DFT results

1. trigonal Cd₃Mg₃S₄Te₂ (#156): PBEsol lowest optical phonon at the zone centre (negative if imaginary) 22.17 cm⁻¹, lattice thermal conductivity across the c axis at 300 K 5.438 W/(m K)
2. tetragonal MgAu₂S₄ (#88): r2SCAN lowest optical phonon at the zone centre (negative if imaginary) -28.36 cm⁻¹
3. L21 MnCo₂Si, -1% equibiaxial strain in (001): PBEsol lowest optical phonon at the zone centre (negative if imaginary) 258.4 cm⁻¹
4. PtAg3 (Pm-3m), +3% uniaxial strain along [111], other dimensions held: HSE06 (remark: doubtful: differences from other cells or methods may come from unequal k-meshes, smearings or other settings) lowest optical phonon at the zone centre (negative if imaginary) 99.41 cm⁻¹
5. rhombohedral PbSnSSe (#160): r2SCAN lowest optical phonon at the zone centre (negative if imaginary) -43.01 cm⁻¹
6. fluorite-type AuIn₂, +1.6% axial strain along [111] at fixed cross-section: AM05 lowest optical phonon at the zone centre (negative if imaginary) 113.3 cm⁻¹
7. orthorhombic Zr₂ZnAl (#65): PET-OMAD-S (machine-learned potential) lowest optical phonon at the zone centre (negative if imaginary) -40.92 cm⁻¹
8. Ti3Nb2Cu (P4/mmm): PBEsol lowest optical phonon at the zone centre (negative if imaginary) 82.43 cm⁻¹
9. tetragonal LaAg₂Al₂ (#139), uniaxial [110] strain of +1%: HSE06 lowest optical phonon at the zone centre (negative if imaginary) 56.18 cm⁻¹
10. rhombohedral LuIrF₆ (#148): PBEsol lowest optical phonon at the zone centre (negative if imaginary) 84.32 cm⁻¹
11. rhombohedral NiMn (#166): PET-OMat-S (machine-learned potential) lowest optical phonon at the zone centre (negative if imaginary) 111.6 cm⁻¹
12. rhombohedral KBrCl₂ (#166), +1.5% shear deformation between [11̄00] and [0001]: r2SCAN lowest optical phonon at the zone centre (negative if imaginary) 82.31 cm⁻¹, mean electronic relative permittivity 2.508, long-wavelength refractive index (mean over directions) 1.584
13. tetragonal BaCuPF (#129), lattice fixed to that of BaMnPF: HISS lowest optical phonon at the zone centre (negative if imaginary) 42.81 cm⁻¹
14. anti-CdI2-type Ti₂O, uniaxial [11̄00] strain of -1%: HISS lowest optical phonon at the zone centre (negative if imaginary) 195.8 cm⁻¹
15. monoclinic SnMoS₄ (#8), +3% equibiaxial strain in (100): r2SCAN+rVV10 (remark: doubtful: this method may have relaxed the cell to another structure than the given one) lowest optical phonon at the zone centre (negative if imaginary) 64.00 cm⁻¹
16. trigonal CsIrS₂ (#164): LDA lowest optical phonon at the zone centre (negative if imaginary) 61.76 cm⁻¹
17. SrIrGe2 (R-3m): MACE-MPA-0 (machine-learned potential) lowest optical phonon at the zone centre (negative if imaginary) 71.82 cm⁻¹
18. CuF3 (C2/m): HSE06+D3(BJ) lowest optical phonon at the zone centre (negative if imaginary) 168.5 cm⁻¹
19. trigonal Pb₂CdI₆ (#162), under biaxial strain of -2.25% in the (0001) plane, other dimensions fixed: rVV10 lowest optical phonon at the zone centre (negative if imaginary) 17.06 cm⁻¹
20. Sn3Si6C (Imm2), at 1 GPa: PBEsol lowest optical phonon at the zone centre (negative if imaginary) 52.02 cm⁻¹
21. Sc6InN7 (Immm): HISS lowest optical phonon at the zone centre (negative if imaginary) 112.0 cm⁻¹
22. chalcopyrite MgSiP₂ (#122), at 1.5 GPa: r2SCAN lowest optical phonon at the zone centre (negative if imaginary) 129.9 cm⁻¹, mean lattice thermal conductivity at 300 K 26.33 W/(m K), lattice thermal conductivity across the c axis at 300 K 26.57 W/(m K), lattice thermal conductivity along the c axis at 300 K 25.84 W/(m K), mean lattice thermal conductivity at 300 K with a single isotope of each element 26.98 W/(m K)
23. monoclinic Li₄AgAu₃Se₄ (#12), lattice fixed to that of Li₄AgAu₃S₄: PBEsol lowest optical phonon at the zone centre (negative if imaginary) -38.98 cm⁻¹
24. kotulskite (PdTe) (P63/mmc), +1% biaxial strain in the (0001) plane: rev-vdW-DF2 lowest optical phonon at the zone centre (negative if imaginary) 77.67 cm⁻¹